Calculated properties

Compound; System; Theory; Remark; s-orbital spin population in the atom's PAW sphere [electrons]; np↑ − np↓ within the atomic PAW sphere [electrons]
amorphous InGaZnO4; "O atom (neighbours Zn at 1.96 Å (which has 5 O), In at 2.12 Å (4 O), In at 2.16 Å (5 O), In at 2.36 Å (7 O); 3.14 Å from the defect) at an O vacancy holding one H (charge 0; as H on metal; the missing O was bonded to 2 In and 1 Zn; nearest metals In at 2.0 Å, In at 2.0 Å, Zn at 2.2 Å, Ga at 2.9 Å and Ga at 3.0 Å)"; LAK on r2SCAN geometries; "a learned potential made the glass; it may ionize in a larger cell; this form is never the stable one in HSE06"; 0.009; 0.066